DFT results

Q: What does HSE06 hybrid DFT give for the (001) facet of orthorhombic Au<sub>6</sub>Cu<sub>5</sub> intermetallic in Immm, no. 71 (11.8 Å film)?
A: The computed band gap E<sub>g</sub> is 0.0 eV.

Task: estimate the DFT (PBEsol) result for La2Se3S in Imm2.
Answer: formation energy -1.7 eV atom⁻¹

Task: estimate the r2SCAN meta-GGA result for a nitrogen atom occupying an oxygen lattice site (site 4 of 4) in LaTiP2O8 in C2 (1 of 32 replaced).
Answer: a-axis length 8.055 Å, cell length b 5.257 Å, lattice parameter c 7.307 Å, avg. dopant–NN distance 1.579 Å and relative variation of the volume per atom -0.012 %

Q: What does HSE06 hybrid DFT give for a film with its surfaces parallel to the (110) planes of WNi<sub>2</sub> intermetallic (about 11 Å thick ({111} on the underlying cubic axes), with Pd for the outermost Ni)?
A: The E<sub>vac</sub> − E<sub>F</sub> is 5.3 eV.

Task: estimate the LC-ωPBE result for Ge substituting for As in rhombohedral KNa<sub>2</sub>AsI<sub>6</sub> in R3, no. 146 (1 in 4).
Answer: computed energy gap between occupied and unoccupied states 4.940 eV, M<sub>tot</sub> per cell 1 Bohr magnetons and largest local magnetic moment (spin contribution) 0.171 Bohr magnetons

Task: estimate the r²SCAN+SOC result for tetragonal Sc<sub>5</sub>RhAu<sub>4</sub> intermetallic in P4/mmm, no. 123.
Answer: mean density of states in a window of roughly ±0.2 eV centred on E<sub>F</sub> 0.649 states/eV per atom

Q: What does SOGGA give for Li substituting for Ge in trigonal TaGe<sub>2</sub> (tantalum digermanide) in P3<sub>2</sub>12, no. 153 (1 in 18) (remark: doubtful: it includes the strain energy of another functional's geometry)?
A: The substitution energy is 0.4 eV.

Q: What does DFT (PBEsol) give for ScCuSeS in Cm?
A: The isotropic aggregate V<sub>P</sub> is 5.302 km/s, the transverse wave speed c<sub>T</sub> in a polycrystalline solid is 2.750 km/s and the Debye temperature from elastic constants is 345.0 K.

Task: estimate the HSE06 hybrid DFT result for Ba substituting for La (site 4 of 4) in monoclinic La<sub>4</sub>Au<sub>3</sub>Ag intermetallic in Pm, no. 6 (1 in 16).
Answer: substitution energy 0.6 eV

Task: estimate the r²SCAN+D3(BJ)-ATM result for a neutral Nb-on-Ir antisite defect in orthorhombic Nb<sub>8</sub>Ir intermetallic in Fmmm, no. 69 (36-atom cell, Nb-rich).
Answer: E<sub>f</sub> -0.2 eV

Task: estimate the optB86b-vdW result for a neutral Al vacancy defect (12-fold site) in rhombohedral In<sub>6</sub>Al<sub>7</sub> intermetallic in R-3m, no. 166 (26-atom cell).
Answer: mean density of states in a window of roughly ±0.4 eV centred on E<sub>F</sub> 0.416 states/eV per atom

Q: What does WC give for Mo substituting for W in epsilon-Fe2N-type tungsten hemicarbide (1 in 18) (remark: doubtful: it includes the strain energy of another functional's geometry)?
A: The substitution energy is -0.2 eV.

Q: What does HSE06 hybrid DFT give for the (010) facet of monoclinic yttrium silver tin telluride (YAgSnTe<sub>3</sub>) in P2<sub>1</sub>/m, no. 11 (8.5 Å film)?
A: The computed band gap E<sub>g</sub> is 1.3 eV.

Q: What does DFT (PBEsol) give for B substituting for Zn in orthorhombic perovskite zinc metagermanate (1 in 8)?
A: The substitution energy is 0.6 eV.

Task: estimate the r2SCAN meta-GGA result for Cl substituting for S (site 1 of 3) in triclinic Zn<sub>6</sub>S<sub>3</sub>SeTe<sub>2</sub> in P1, no. 1 (1 in 6).
Answer: substitution energy 1.5 eV

Task: estimate the PET-OMAD-S (machine-learned potential) result for Ta2RuN3 in P-62m.
Answer: formation energy -0.9 eV atom⁻¹

Q: What does r2SCAN meta-GGA give for the (110) surface of HfS in I41md (8.3 Å film)?
A: The avg. NN distance r<sub>NN</sub> is 2.545 Å, the extent of the slab's atomic coordinates along the surface normal is 7.480 Å and the shortest interatomic distance is 2.469 Å.

Q: What does r2SCAN meta-GGA give for trigonal GaB<sub>2</sub>P<sub>2</sub>Sb in P3m1, no. 156?
A: The a-axis length is 3.600 Å and the lattice parameter c is 8.908 Å.

Task: estimate the r2SCAN meta-GGA result for the (11-20) facet of trigonal tin mercury sulfide (SnHgS<sub>2</sub>) in P-3m1, no. 164 (10.9 Å film).
Answer: γ<sub>surf</sub> 0.4 J/m²

Q: What does optB88-vdW give for monoclinic HfZrS<sub>2</sub>Te<sub>2</sub> in C2/m, no. 12 (remark: doubtful: it includes the strain energy of another functional's geometry)?
A: The formation energy is -1.4 eV atom⁻¹.

Task: estimate the DFT (PBEsol) result for the (010) facet of monoclinic La<sub>3</sub>FeAu intermetallic in C2/m, no. 12 (7.7 Å film).
Answer: magnetic moment 0.0 μB/atom

Q: What does HSE06 hybrid DFT give for a neutral Si-on-Mg antisite defect in trigonal magnesium rhodium aluminum silicide (Mg<sub>3</sub>RhAl<sub>3</sub>Si<sub>2</sub>) in P31m, no. 157 (54-atom cell)?
A: The mean density of states in a window of roughly ±0.4 eV centred on E<sub>F</sub> is 0.288 states/eV per atom.

Task: estimate the HSE06 hybrid DFT result for a neutral O vacancy (next to 1 Ca and 3 In) in CaIn5O8 in F-43m (56-atom cell, from the pure elements) (remark: doubtful: it includes the strain energy of another functional's geometry).
Answer: E<sub>f</sub> 4.5 eV

Task: estimate the DFT-LDA result for the (100) facet of tetragonal Zr<sub>4</sub>Ag<sub>3</sub> intermetallic in I4/mmm, no. 139 (6.7 Å film) (remark: doubtful: it includes the strain energy of another functional's geometry).
Answer: γ<sub>surf</sub> 2.1 J/m²